{"formula": "KCaNb2O6", "sg": "Cmmm, No. 65", "case": "(111) facet", "xc": "r2SCAN+rVV10", "remark": "perhaps lowered by a distortion", "surface energy [J/m²]": 1.4}
{"formula": "Sc2Mg2C", "sg": "R-3m, No. 166", "xc": "DFT-r2SCAN", "volume [Å³ per atom]": 20}